Computed values

Crystal & Case & Theory & Remark & Result \\
\hline
hydrolysis of the Zr–N bond by liquid water in the Zr(OH)3-NHZr(OH)3 cluster model of an oxidized zirconium nitride surface & 3 further explicit waters, in pure water, hydrolysis & LC-ωPBE-D3(BJ)/SMD//B3LYP-D4 & this method missed its lab check; the change with temperature is unreliable; rough, as its top isn't a saddle; the metal has fewer neighbors than in many solids, so may react far more easily than its film; the metal may hold too few waters; ωB97M-V's barriers on metals are below measured ones; forms with a further bridge, which can be much lower, were left out & log10 of the Eyring rate per bond in s⁻¹ (80 °C, in pure water) 6.5; log10 of the Eyring rate per bond in s⁻¹ (160 °C, in pure water) 7.9 \\
isolated Fe⁰–Os⁰ atom pair & lowest electronic state found, head-on collision, by centre-of-mass energy & scalar-relativistic MP2 & not checked against measurements; lacks spin-orbit coupling, which matters here; less sure, as one determinant describes the pair poorly; far from CCSD(T), as second order isn't enough & distance of closest approach (at 1 eV) 1.556 Å; distance of closest approach (at 3 eV) 1.512 Å; distance of closest approach (at 10 eV) 1.405 Å \\